PBE predicts that monoclinic AlNbO4 (space group C2/m, #12) (on the lattice of GaNbO4) has a computed band gap of 3.6 eV. PBEsol gives TaNb2MoCo8 (space group R3m) (-1% biaxial strain in the (0001) plane) a computed band gap of 0.0 eV.